Computed values

| compound | symmetry | case | theory | result | lab value |
|---|---|---|---|---|---|
| SiGe$_{3}$O$_{8}$ | No. 5 | - | PBEsol | average electron effective mass 0.50 mₑ | - |
| orthorhombic PdSn | - | +2% biaxial strain in the (100) plane | PBEsol | theoretical E$_{gap}$ 0.0 eV | unstrained PdSn (B31, Pnma): band gap = 0 eV (a metal, no gap) |
| Ga3TeSeS | - | free-standing 2D crystal | MACE-MPA-0 (machine-learned potential) | E$_{form}$ -0.5 eV atom⁻¹ | - |
| CuAu-ordered InGaSb$_{2}$ | - | - | PBE | atomic volume 33 Å³/atom | - |